wolframite InTaO4 (space group P2/c); DFT (r2SCAN); electron density-of-states effective mass: 2.0 m0; effective DOS N$_c$ (T = 300 K): 6.9e+19 cm⁻³; energy of the next conduction band above the lowest one: 0.12 eV; hole mass: 2.9 m0; density of states effective mass of holes: 4.3 m0; effective density of states in the valence band at room temperature: 2.2e+20 cm⁻³
orthorhombic HfZr$_2$Ni$_4$Si$_4$ (space group No. 71); DFT (r2SCAN); mean imaginary dielectric constant ε₂ due to interband transitions at wavelengths of 800 to 2500 nm: 32
monoclinic Ag$_2$PbSiF$_8$ (space group No. 10); DFT (r2SCAN); convex hull distance ΔE$_{hull}$: 55 meV atom⁻¹; cohesive energy E$_c$: 4.12 eV per atom; volumetric mass density: 5.85 g cm⁻³; formation energy with SOC: -2.400 eV per atom
Tl3Ca2HgF9 (space group P-3m1); r2SCAN shifted to the HSE06 gap; ordinary-ray index of refraction at a wavelength of 589 nm: 1.74; refractive index along the c axis at 589 nm: 1.73
tetragonal Mn$_3$Pd$_{12}$Pt (space group No. 123); DFT (r2SCAN); average Mn Bader charge: 0.97 e; average Pd Bader charge: -0.22 e; average Pt Bader charge: -0.24 e
monoclinic Cs$_3$NbH$_8$ (space group No. 8); DFT (r2SCAN); electron density-of-states effective mass: 1.5 m0; effective DOS N$_c$ (T = 300 K): 4.4e+19 cm⁻³; energy of the next conduction band above the lowest one: 1.97 eV; hole mass: 7.1 m0; density of states effective mass of holes: 10 m0; effective density of states in the valence band at room temperature: 7.9e+20 cm⁻³
monoclinic AgBIF$_4$ (space group No. 12); r2SCAN+rVV10; V$_{zz}$ at the I nucleus: 110 ×10²¹ V/m²; asymmetry parameter of the electric field gradient at I: 0.62; magnitude of the I quadrupole coupling constant: 1836 MHz; highest pure quadrupole resonance frequency of iodine: 517 MHz
monoclinic Ca$_2$RuSn$_2$ (space group No. 12); DFT (r2SCAN); ρλ figure of merit along the worst transport axis: 39.4 ×10⁻¹⁶ Ω m²